At the HSE06 level, Ti3Nb3W2Al4 (I4/mmm) shows an aggregate compressional wave velocity VP of 5.577 km s⁻¹, a transverse sound velocity vt of the polycrystalline aggregate of 2.643 km s⁻¹ and a Debye temperature from elastic constants of 349.1 K. According to PBEsol, YNi4Ga (Cmmm) has an aggregate compressional wave velocity VP of 5.649 km s⁻¹, a transverse sound velocity vt of the polycrystalline aggregate of 3.020 km s⁻¹ and a Debye temperature from elastic constants of 420.9 K. At the PET-OMAD-S (machine-learned potential) level, YGa3 (Pm-3m) shows an aggregate compressional wave velocity VP of 4.644 km s⁻¹, a transverse sound velocity vt of the polycrystalline aggregate of 2.748 km s⁻¹ and a Debye temperature from elastic constants of 341.8 K. According to SOGGA, VZr2 (P6/mmm) has an aggregate compressional wave velocity VP of 4.967 km s⁻¹, a transverse sound velocity vt of the polycrystalline aggregate of 2.524 km s⁻¹ and a Debye temperature from elastic constants of 317.1 K. According to MACE-MPA-0 (machine-learned potential), HfRhCo4 (F-43m) has an aggregate compressional wave velocity VP of 5.218 km s⁻¹, a transverse sound velocity vt of the polycrystalline aggregate of 2.695 km s⁻¹ and a Debye temperature from elastic constants of 383.0 K. At the PBEsol level, Sn3PbGe8 (Cm) shows an aggregate compressional wave velocity VP of 3.994 km s⁻¹, a transverse sound velocity vt of the polycrystalline aggregate of 2.266 km s⁻¹ and a Debye temperature from elastic constants of 250.2 K. At the PBEsol level, Al3Cu2Ni (Imma) shows an aggregate compressional wave velocity VP of 6.537 km s⁻¹, a transverse sound velocity vt of the polycrystalline aggregate of 3.714 km s⁻¹ and a Debye temperature from elastic constants of 505.5 K. According to PBEsol, Mg3CdTeS3 (R3m) has an aggregate compressional wave velocity VP of 4.663 km s⁻¹, a transverse sound velocity vt of the polycrystalline aggregate of 2.178 km s⁻¹ and a Debye temperature from elastic constants of 248.3 K. According to PBEsol, ZnY3N (Pmmm) has an aggregate compressional wave velocity VP of 4.267 km s⁻¹, a transverse sound velocity vt of the polycrystalline aggregate of 2.018 km s⁻¹ and a Debye temperature from elastic constants of 245.3 K. According to PBEsol, W3Ta4Mo5 (Imm2) has an aggregate compressional wave velocity VP of 5.266 km s⁻¹, a transverse sound velocity vt of the polycrystalline aggregate of 2.735 km s⁻¹ and a Debye temperature from elastic constants of 361.1 K. At the PBEsol level, ScTi5Ru2Al4 (I4mm) shows an aggregate compressional wave velocity VP of 6.062 km s⁻¹, a transverse sound velocity vt of the polycrystalline aggregate of 2.922 km s⁻¹ and a Debye temperature from elastic constants of 391.8 K. According to PBEsol, CaPdGa2Si (Imm2) has an aggregate compressional wave velocity VP of 4.883 km s⁻¹, a transverse sound velocity vt of the polycrystalline aggregate of 2.538 km s⁻¹ and a Debye temperature from elastic constants of 323.5 K. At the r2SCAN level, cubic antiperovskite Ca3NBi shows an aggregate compressional wave velocity VP of 5.129 km s⁻¹, a transverse sound velocity vt of the polycrystalline aggregate of 3.254 km s⁻¹ and a Debye temperature from elastic constants of 372.2 K. At the GFN1-xTB (tight binding) level, Sn2Si5Ge (Pm) shows an aggregate compressional wave velocity VP of 5.601 km s⁻¹, a transverse sound velocity vt of the polycrystalline aggregate of 2.837 km s⁻¹ and a Debye temperature from elastic constants of 326.1 K. According to PBEsol, Sr2Al3Ge (Pmm2) has an aggregate compressional wave velocity VP of 5.202 km s⁻¹, a transverse sound velocity vt of the polycrystalline aggregate of 3.210 km s⁻¹ and a Debye temperature from elastic constants of 355.6 K. According to MACE-MPA-0 (machine-learned potential), CaLaPt4 (F-43m) has an aggregate compressional wave velocity VP of 3.823 km s⁻¹, a transverse sound velocity vt of the polycrystalline aggregate of 1.917 km s⁻¹ and a Debye temperature from elastic constants of 236.8 K.